PBEsol run on Cr3Se4, isolated sheet, +2% uniaxial strain along the shortest lattice vector finished: vacuum work function = 5.16 eV